Calculated properties

monoclinic hafnium(IV) oxide (P21/c, #14), sulfur-tungsten pair (S_O–W_Hf), defect charge +2, O site with CN = 3, host d(O–Hf) = 2.04–2.14 Å by r²SCAN (remark: such values missed their lab check) -> initial-state O 1s core-level binding energy shift relative to the pristine crystal, averaged over 2 atoms at 3.4 Å from the defect center (lower value of 2 inequivalent site types at that distance) 0.33 eV, initial-state O 1s core-level binding energy shift relative to the pristine crystal for an atom 3.4 Å from the defect center (higher value of 2 inequivalent site types at that distance) 0.41 eV, initial-state O 1s core-level binding-energy shift relative to the perfect crystal (single atom 3.8 Å from the defect center, lower value of the 2 inequivalent sites at that distance) 0.28 eV, initial-state O 1s core-level binding energy shift relative to the pristine crystal for an atom 3.8 Å from the defect center (higher value of 2 inequivalent site types at that distance) 0.42 eV
beta-Ga2O3 (C2/m), In on Ga's site next to Li on Ga's site, charge -2, on the Ga site with 6 O at 1.94 to 2.07 Å by r²SCAN (remark: such values missed their lab check) -> O 1s initial-state CLS (binding-energy scale, perfect-crystal reference) of one atom at a distance of 3.2 Å from the defect centre -1.63 eV, O 1s initial-state CLS (binding-energy scale, perfect-crystal reference) of one atom at a distance of 3.3 Å from the defect centre -1.69 eV, initial-state O 1s core-level binding-energy shift relative to the perfect crystal, averaged over 2 atoms 3.4 Å from the defect center -0.77 eV
α-quartz germanium(IV) oxide (P3121, #152), vacancy-vacancy pair (V_Ge–V_O), defect charge of -2 by r²SCAN (remark: such values missed their lab check; an unsure alignment) -> O 1s initial-state CLS (binding-energy scale, perfect-crystal reference) of one atom at a distance of 0.7 Å from the defect centre -1.04 eV, Ge 2p initial-state CLS (binding-energy scale, perfect-crystal reference) of one atom at a distance of 1.2 Å from the defect centre -0.72 eV, Ge 2p initial-state CLS (binding-energy scale, perfect-crystal reference) of one atom at a distance of 2.2 Å from the defect centre -0.93 eV, initial-state O 1s core-level binding-energy shift relative to the perfect crystal, averaged over 2 atoms 2.4 Å from the defect center -0.99 eV, O 1s initial-state CLS (binding-energy scale, perfect-crystal reference) of one atom at a distance of 2.5 Å from the defect centre -0.88 eV, O 1s initial-state CLS (binding-energy scale, perfect-crystal reference) of one atom at a distance of 3.0 Å from the defect centre -1.02 eV
monoclinic zirconium(IV) oxide, niobium-vacancy pair (Nb_Zr–V_O), defect charge +1, O site with CN = 3, host d(O–Zr) = 2.05–2.16 Å by r²SCAN (remark: such values missed their lab check) -> O 1s initial-state CLS (binding-energy scale, perfect-crystal reference) of one atom at a distance of 3.3 Å from the defect centre 0.17 eV, initial-state O 1s core-level binding energy shift relative to the pristine crystal, averaged over 2 atoms at 3.6 Å from the defect center (lower value of 2 inequivalent site types at that distance) 0.18 eV, initial-state O 1s core-level binding energy shift relative to the pristine crystal for an atom 3.6 Å from the defect center (higher value of 2 inequivalent site types at that distance) 0.28 eV, O 1s initial-state CLS (binding-energy scale, perfect-crystal reference) of one atom at a distance of 3.9 Å from the defect centre 0.14 eV, O 1s initial-state CLS (binding-energy scale, perfect-crystal reference) of one atom at a distance of 4.1 Å from the defect centre 0.29 eV
HfZrO4 (Pc), Ta on Hf's site next to a vacancy of Hf, polar orthorhombic phase, Hf and Zr in alternate (001) planes, charge -1 by r²SCAN (remark: such values missed their lab check) -> O 1s initial-state CLS (binding-energy scale, perfect-crystal reference) of one atom at a distance of 3.8 Å from the defect centre 0.12 eV, O 1s initial-state CLS (binding-energy scale, perfect-crystal reference) of one atom at a distance of 4.8 Å from the defect centre -0.07 eV
rhombohedral lanthanum aluminium oxide, magnesium-nitrogen pair (Mg_Al–N_O), defect charge of +2 by r²SCAN (remark: such values missed their lab check) -> O 1s initial-state CLS (binding-energy scale, perfect-crystal reference) of one atom at a distance of 2.3 Å from the defect centre -0.11 eV, initial-state O 1s core-level binding-energy shift relative to the perfect crystal (single atom 2.4 Å from the defect center, lower value of the 2 inequivalent sites at that distance) 0.02 eV, initial-state O 1s core-level binding energy shift relative to the pristine crystal for an atom 2.4 Å from the defect center (higher value of 2 inequivalent site types at that distance) 2.83 eV, O 1s initial-state CLS (binding-energy scale, perfect-crystal reference) of one atom at a distance of 2.5 Å from the defect centre 0.09 eV, O 1s initial-state CLS (binding-energy scale, perfect-crystal reference) of one atom at a distance of 2.6 Å from the defect centre 0.07 eV, O 1s initial-state CLS (binding-energy scale, perfect-crystal reference) of one atom at a distance of 2.8 Å from the defect centre 2.77 eV
tetragonal hafnium(IV) silicate (HfSiO4) (I41/amd, #141), aluminum-fluorine pair (Al_Si–F_O), defect charge of 0 by r²SCAN (remark: such values missed their lab check) -> O 1s initial-state CLS (binding-energy scale, perfect-crystal reference) of one atom at a distance of 1.9 Å from the defect centre -0.46 eV, initial-state O 1s core-level binding-energy shift relative to the perfect crystal, averaged over 2 atoms 2.2 Å from the defect center -0.69 eV, initial-state O 1s core-level binding-energy shift relative to the perfect crystal, averaged over 2 atoms 3.0 Å from the defect center 0.07 eV, initial-state O 1s core-level binding-energy shift relative to the perfect crystal, averaged over 2 atoms 3.1 Å from the defect center 0.10 eV, O 1s initial-state CLS (binding-energy scale, perfect-crystal reference) of one atom at a distance of 3.2 Å from the defect centre 0.04 eV, initial-state O 1s core-level binding-energy shift relative to the perfect crystal, averaged over 2 atoms 3.7 Å from the defect center 0.07 eV
A-lanthanum sesquioxide, nitrogen-silicon pair (N_O–Si_La), defect charge 0, O site with CN = 4, host d(O–La) = 2.37–2.45 Å by r²SCAN (remark: such values missed their lab check) -> O 1s initial-state CLS (binding-energy scale, perfect-crystal reference) of one atom at a distance of 2.1 Å from the defect centre 0.55 eV, initial-state O 1s core-level binding-energy shift relative to the perfect crystal, averaged over 2 atoms 2.2 Å from the defect center 0.35 eV, initial-state O 1s core-level binding-energy shift relative to the perfect crystal, averaged over 2 atoms 3.4 Å from the defect center -0.37 eV, O 1s initial-state CLS (binding-energy scale, perfect-crystal reference) of one atom at a distance of 3.5 Å from the defect centre 0.04 eV, O 1s initial-state CLS (binding-energy scale, perfect-crystal reference) of one atom at a distance of 3.6 Å from the defect centre 0.04 eV, O 1s initial-state CLS (binding-energy scale, perfect-crystal reference) of one atom at a distance of 4.1 Å from the defect centre 0.02 eV